We ran DFT-PBEsol on a neutral Cr-on-Pd antisite (site 4 of 5) in CrPd14Te (P4/mmm) (32-atom cell) and found that its average displacement of first-nearest-neighbor atoms away from the defect site is -0.017 Å and its largest displacement of a host atom is 0.072 Å. We ran HSEsol on the (100) surface plane of Zr4N3 (I4/mmm, #139) (9.1 Å thick film) (remark: doubtful: it includes the strain energy of another functional's geometry) and found that its specific surface energy is 1.8 J m⁻².